DFT results

Crystal & Symmetry & Method & Plasma energy [eV] & rms Fermi velocity ⟨v_F²⟩^(1/2) [×10⁵ m/s] & Interconnect figure of merit ρλ [×10⁻¹⁶ Ω m²] & Smallest intraband plasma frequency [eV] & Maximum plasma frequency [eV] & Resistivity × MFP along the best axis [×10⁻¹⁶ Ω m²] \\
\hline
intermetallic Hf2ZrTaFe8 & P3m1 & r²SCAN & 2.90 & 2.80 & 17.4 & 2.87 & 2.97 & 15.4 \\
TiRh4Ir & Cmmm & r²SCAN & 5.24 & 3.92 & 7.91 & 4.26 & 5.86 & 6.67 \\
intermetallic SrAg3Ga & I4mm & r²SCAN & 5.44 & 7.65 & 13.6 & 5.27 & 5.52 & 13.0 \\
Pt2AgIn4 & R-3m & r²SCAN & 6.01 & 8.82 & 12.7 & 4.51 & 6.63 & 10.9 \\
Sn5BiSb4 & I4/mmm & r²SCAN+rVV10 & 8.18 & 13.2 & 10.4 & 8.15 & 8.20 & 10.1 \\
intermetallic MgZnIn & P63/mmc & r²SCAN & 7.20 & 11.1 & 11.1 & 5.65 & 7.86 & 9.75 \\
intermetallic Cu2PtGa & Pmmn & r²SCAN & 6.60 & 8.75 & 10.3 & 5.71 & 7.57 & 7.85 \\
intermetallic LaCoIr & C2/m & r²SCAN & 2.13 & 2.57 & 30.3 & 1.88 & 2.31 & 26.1 \\